Computed values

crystal & system & theory & Ge Bader charge averaged over 2 atoms located 2.1 Å from the center of the defect [e] & Ge Bader charge averaged over 2 atoms located 2.8 Å from the center of the defect [e] & Ge Bader charge averaged over 2 atoms located 3.2 Å from the center of the defect [e] & Ge Bader charge averaged over 2 atoms located 3.4 Å from the center of the defect [e] & Ge Bader charge averaged over 4 atoms located 3.8 Å from the center of the defect [e] & Ge Bader charge averaged over 2 atoms located 3.9 Å from the center of the defect [e] \\
\hline
diamond-cubic germanium & H interstitial defect adjacent to an O interstitial defect (Hᵢ–Oᵢ), +1 charge state, lattice parameters fixed at experimental values & r2SCAN & 0.41 & -0.03 & -0.03 & -0.01 & 0.01 & -0.02 \\